Formula, Symmetry, Theory, Bulk modulus B_0 [GPa]
Fe2NiAl3, Pmmm, r2SCAN meta-GGA, 134
Ba4Mn2O7, Cmce, r2SCAN meta-GGA, 96
Sc2W7, I4/mmm, r2SCAN meta-GGA, 167
Rb2BaSi2Te2O12, R-3, r2SCAN+rVV10, 94
Rb2Zr21O6N18, P-62m, r2SCAN meta-GGA, 174
LaNiAl, P-62m, r2SCAN meta-GGA, 77
LiHgGaF6, P-31c, r2SCAN+rVV10, 79
BaCu2O4, Fmmm, r2SCAN+U, 68
RbSc3Ti2N6, P-3m1, r2SCAN meta-GGA, 177
LiCuO2, P21/m, r2SCAN+U, 83
KZr2O2N, P63/mmc, r2SCAN meta-GGA, 144
CaMgSiS4, Pnma, r2SCAN meta-GGA, 51
LuYAl2O6, Pmn21, r2SCAN meta-GGA, 215
Sc2TeO6, P321, r2SCAN meta-GGA, 168
AuVO4, P4/n, r2SCAN meta-GGA, 19
KB4CN3, P-6m2, r2SCAN meta-GGA, 94